DFT-r2SCAN run on stannite Cu₂CdSnSe₄ (I4̄2m), under biaxial strain of +0.5% in the (001) plane finished: E_strained − E_unstrained = 0.191 meV per atom, ⟨σ∥⟩ (tension positive) = 0.313 GPa
DFT-PBE run on Hf₃Sn₃N₈ (R3̄m), under biaxial strain of -2% in the (112̄0) plane finished: E_strained − E_unstrained = 12.76 meV per atom, ⟨σ∥⟩ (tension positive) = -7.660 GPa
DFT-PBEsol run on CaHgOS (P6₃mc), under biaxial strain of +0.8% in the (0001) plane finished: E_strained − E_unstrained = 0.849 meV per atom, ⟨σ∥⟩ (tension positive) = 0.866 GPa
DFT-PBE run on TiV4Si3 (I4/mcm), -1.2% biaxial strain in the (001) plane finished: E_strained − E_unstrained = 5.339 meV per atom, ⟨σ∥⟩ (tension positive) = -4.974 GPa
MACE-MPA-0 (machine-learned potential) run on InAlMgO₄ (R3m), +3% shear deformation between [112̄0] and [0001] finished: E_strained − E_unstrained = 2.357 meV per atom, σ_shear = 2.178 GPa
DFT-PBEsol run on ordered ScGa₀.₅Al₀.₅O₃ (R3), under biaxial strain of -1.5% in the (0001) plane finished: E_strained − E_unstrained = 6.679 meV per atom, ⟨σ∥⟩ (tension positive) = -6.614 GPa
rigid-ion Morse (force field) run on MgZnO2 (P3m1), +2% biaxial strain in the (0001) plane, other dimensions held finished: E_strained − E_unstrained = 8.849 meV per atom, ⟨σ∥⟩ (tension positive) = 5.708 GPa
DFT-r2SCAN run on Cs₄CdPb₃Br₁₂ (Im3̄m), +2.4% equibiaxial strain in (001), other strain components zero finished: E_strained − E_unstrained = 7.247 meV per atom, ⟨σ∥⟩ (tension positive) = 1.214 GPa
rev-vdW-DF2 run on ordered W₀.₇₅Mo₀.₂₅Se₁.₂₅Te₀.₇₅ (P3m1), +3% shear deformation between [112̄0] and [0001] finished: E_strained − E_unstrained = 1.108 meV per atom, σ_shear = 0.515 GPa
PET-OMat-S (machine-learned potential) run on ordered In₀.₈Ga₀.₂P₀.₄Sb₀.₆ (R3m), +2.4% strain along the [0001] axis, no transverse cell relaxation finished: E_strained − E_unstrained = 4.638 meV per atom, applied uniaxial stress (σ > 0 for tension) = 1.979 GPa
DFT-r2SCAN run on ordered W₀.₂₅Mo₀.₇₅N (C2/m), under biaxial strain of -2.4% in the (100) plane finished: E_strained − E_unstrained = 25.85 meV per atom, ⟨σ∥⟩ (tension positive) = -16.78 GPa
DFT (LDA) run on RbCd₄As₃ (R3̄m), under biaxial strain of +2% in the (0001) plane finished: E_strained − E_unstrained = 6.384 meV per atom, ⟨σ∥⟩ (tension positive) = 1.946 GPa
DFT-PBEsol run on Pb2SSe (R-3m), +1.5% biaxial strain in the (0001) plane finished: E_strained − E_unstrained = 2.802 meV per atom, ⟨σ∥⟩ (tension positive) = 1.130 GPa
DFT-PBE run on CaF2 (Fm-3m), +1.5% uniaxial strain along [110] finished: E_strained − E_unstrained = 0.882 meV per atom, applied uniaxial stress (σ > 0 for tension) = 1.306 GPa
SevenNet-0 (machine-learned potential) run on Pt₃PdSi₄ (Pm), under biaxial strain of +2.4% in the (100) plane finished: E_strained − E_unstrained = 8.861 meV per atom, ⟨σ∥⟩ (tension positive) = 3.821 GPa
revPBE+D3 run on In₃PSb₂ (Imm2), [100] axis strained uniaxially by +0.75% finished: E_strained − E_unstrained = 0.345 meV per atom, applied uniaxial stress (σ > 0 for tension) = 0.444 GPa
PET-MAD-S 1.6 (machine-learned potential) run on In₅GaN₆ (P3m1), +1% strain along the [0001] axis, no transverse cell relaxation finished: E_strained − E_unstrained = 1.169 meV per atom, applied uniaxial stress (σ > 0 for tension) = 2.498 GPa
DFT-PBEsol run on WTe₂, two-dimensional structure, biaxially strained in plane by +2% finished: E_strained − E_unstrained = 9.261 meV per atom, mean normal membrane stress (tension positive) = 2.071 N/m
MEAM (force field) run on MnCoNi6 (P4/mmm), +1.5% shear strain between [100] and [001] finished: E_strained − E_unstrained = 0.858 meV per atom, σ_shear = 1.647 GPa
PET-MAD-S 1.6 (machine-learned potential) run on ordered KCl₀.₇₅Br₀.₂₅ (R3̄m), under biaxial strain of +2% in the (0001) plane finished: E_strained − E_unstrained = 2.171 meV per atom, ⟨σ∥⟩ (tension positive) = 0.526 GPa
DFT-PBE run on ordered AlP₀.₂As₀.₆Sb₀.₂ (Imm2), under biaxial strain of +2.4% in the (001) plane finished: E_strained − E_unstrained = 8.472 meV per atom, ⟨σ∥⟩ (tension positive) = 2.300 GPa
GFN1-xTB (tight binding) run on ordered AlP₀.₂As₀.₈ (I4̄), under biaxial strain of -4.5% in the (001) plane finished: E_strained − E_unstrained = 26.52 meV per atom, ⟨σ∥⟩ (tension positive) = -4.696 GPa
DFT-PBE run on Li2PdH4 (I4/mmm), +1.5% biaxial strain in the (001) plane finished: E_strained − E_unstrained = 0.880 meV per atom, ⟨σ∥⟩ (tension positive) = 1.280 GPa
DFT (LDA) run on anatase TiO2 (I41/amd), +2% uniaxial strain along [001] finished: E_strained − E_unstrained = 1.327 meV per atom, applied uniaxial stress (σ > 0 for tension) = 2.095 GPa
DFT-PBEsol run on ordered Hf₀.₅Zr₀.₅O₂ (P4̄m2), under biaxial strain of -0.8% in the (001) plane finished: E_strained − E_unstrained = 2.844 meV per atom, ⟨σ∥⟩ (tension positive) = -4.871 GPa
MACE-MPA-0 (machine-learned potential) run on La₂NiO₄ (Fmmm), +6.75% shear deformation between [001] and [110] (remark: doubtful: the cells may differ in a second way, such as a distortion that only some of them made, so their differences needn't come from the stated change) finished: E_strained − E_unstrained = 8.910 meV per atom
rev-vdW-DF2 run on PdSeS (Pca2₁), [010] axis strained uniaxially by +1.5% finished: E_strained − E_unstrained = 0.124 meV per atom, applied uniaxial stress (σ > 0 for tension) = 0.266 GPa
rigid-ion Morse (force field) run on ZrGe₃O₈ (C222), -3% equibiaxial strain in (100), other strain components zero finished: E_strained − E_unstrained = 33.18 meV per atom, ⟨σ∥⟩ (tension positive) = -16.84 GPa
PET-MAD-S 1.6 (machine-learned potential) run on Ti₅Nb (Pmmm), +2.4% equibiaxial strain in (010), other strain components zero (remark: doubtful: it relaxed to a cell whose proportions differ from the given one's by over 8%) finished: E_strained − E_unstrained = 14.10 meV per atom, ⟨σ∥⟩ (tension positive) = 5.373 GPa
PET-MAD-S 1.6 (machine-learned potential) run on TiSe₂, two-dimensional structure, biaxially strained in plane by -3% finished: E_strained − E_unstrained = 17.09 meV per atom, mean normal membrane stress (tension positive) = -2.580 N/m
MACE-MPA-0+D3(BJ) (machine-learned potential) run on As₂Se₃ (C2/m), under biaxial strain of +3% in the (100) plane finished: E_strained − E_unstrained = 8.782 meV per atom, ⟨σ∥⟩ (tension positive) = 1.835 GPa
SevenNet-l3i5+D3(BJ) (machine-learned potential) run on ordered InSe₀.₅S₀.₅ (P6̄m2), under biaxial strain of -0.8% in the (0001) plane finished: E_strained − E_unstrained = 1.060 meV per atom, ⟨σ∥⟩ (tension positive) = -0.760 GPa